First-principles data

cubic zirconium rhodium boride ZrRh3B in Pm-3m
functional: r2SCAN meta-GGA
calculated band gap: 0.0 eV

Li2SnTeO6 in Pnn2
functional: r2SCAN meta-GGA
bulk modulus: 111 GPa

Hf4Ta3N8 in R3m, no spin
functional: r2SCAN meta-GGA
density: 12.99 g/cm³
cohesive energy: 7.39 eV/atom
states at Fermi level: 0.239 per eV per atom

marcasite-type OsP2 in Pnnm
functional: r2SCAN meta-GGA
density: 9.44 g/cm³
energy above competing phases: -129 meV/atom
cohesive energy: 5.57 eV/atom
experiment: density 9.541 g/cm³ (x-ray)

rhombohedral MnTiB2O6 in R-3, element: Mn
functional: PBEsol+U+V (U and V by linear response)
band gap by PBEsol+U+V: 3.79 eV

monoclinic radium iron oxide Ra2FeO4 in C2/m
functional: r2SCAN meta-GGA
calculated least direct gap: 1.03 eV

tetragonal LiBSe2 in I-42d
functional: HSE06 hybrid DFT
calculated least direct gap: 2.83 eV

monoclinic barium nickel iridium oxide Ba2NiIrO6 in C2/m
functional: r2SCAN+U
density: 7.58 g/cm³
energy above competing phases: 11 meV/atom

BaVO3 in P4mm
functional: r2SCAN+U
largest atomic moment: 0.72 μB
magnetisation: 0.00 T
lead of parallel spins over the best other order: -48 meV per magnetic atom

K2PdTe2 in Immm
functional: DFT (PBE)
energy of formation: -0.8 eV per atom

Na2Ni3Fe2O10 in C2
functional: r2SCAN meta-GGA
largest atomic moment: 3.78 μB
magnetisation: 0.00 T
lead of parallel spins over the best other order: -47 meV per magnetic atom

monoclinic Zn3AsI3 in Pm
functional: r2SCAN meta-GGA
volume: 31 Å³ per atom

CoMnIn2O6 in P21/c, element: Mn
functional: PBEsol+U+V (U and V by linear response)
largest moment of an atom by PBEsol+U+V: 2.95 μB

Ta3Ir5 in Cmmm
functional: DFT (PBE)
energy of formation: -0.6 eV per atom

monoclinic cobalt iron vanadium oxide CoFe3V2O10 in C2
functional: a study of an altermagnet's splitting in HSE06 (with r2SCAN+U's k-mesh correction)
remark: from a coarse k-mesh
mean altermagnetic splitting in HSE06: 0.237 eV

orthorhombic La4BaON4 in Imm2
functional: r2SCAN meta-GGA
volume: 19 Å³ per atom

orthorhombic CmPt in Pnma
functional: the free ion's multiplets
free f ion's effective moment at 300 K: 7.7 μB

hexagonal Ni2Be5 intermetallic in P6/mmm
functional: r2SCAN meta-GGA
energy of formation: -0.2 eV per atom

monoclinic iron molybdenum iodide FeMoI5 in C2/m
functional: r2SCAN+U+rVV10
density: 4.92 g/cm³

MgP2H4 in I-4m2
functional: r2SCAN meta-GGA
volume: 20 Å³ per atom

orthorhombic sodium calcium yttrium sulfide NaCaYS3 in Imm2
functional: r2SCAN meta-GGA
net moment: 0.0 μB per atom

trigonal MnHg3S2F6 in P-3m1
functional: r2SCAN+U+rVV10
energy of formation: -1.6 eV per atom

L21 SnPd2Gd
functional: DFT (PBE)
largest atomic moment: 6.97 μB
magnetisation: 0.00 T
size of the spin polarisation at Fermi level: 0.0 %
lead of parallel spins over the best other order: -3 meV per magnetic atom

monoclinic palladium chromium chloride PdCrCl6 in C2
functional: r2SCAN+U+rVV10
energy of formation: -1.0 eV per atom

cubic TiCu4Al intermetallic in F-43m
functional: r2SCAN meta-GGA
volume: 13 Å³ per atom

NbCoB2 in Pnma
functional: r2SCAN meta-GGA
energy of formation: -0.6 eV per atom

orthorhombic nickel tantalum telluride NiTa4Te4 in Ibam
functional: r2SCAN+rVV10
volume: 26 Å³ per atom

hexagonal gold gallium antimonide Au2Ga2Sb in P63/mmc
functional: r2SCAN meta-GGA
density: 10.38 g/cm³
energy above competing phases: 54 meV/atom
cohesive energy: 3.15 eV/atom
states at Fermi level: 0.34 per eV per atom

IO2 in P21/c, scheme: MBD, parts: layers
functional: HSE06+TS (on r2SCAN+rVV10's structures)
exfoliation energy in HSE06+TS: 23.8 meV/Å²

monoclinic potassium sodium silicide KNaSi2 in C2/c
functional: r2SCAN meta-GGA
net moment: 0.0 μB per atom

K2Ti2Bi2O in I4/mmm
functional: r2SCAN meta-GGA
net moment: 0.0 μB per atom

tetragonal gadolinium palladium oxide GdPd2O4 in I41/a
functional: r2SCAN meta-GGA
density: 8.53 g/cm³
cohesive energy: 5.13 eV/atom
states at Fermi level: 0.46 per eV per atom